Simulation summary

According to HSE06, Sr2MnAs2 (Ibam) has a calculated electronic band gap of 1.77 eV.
According to HSEsol, ZnGaPS (R3m) has a calculated electronic band gap of 2.68 eV.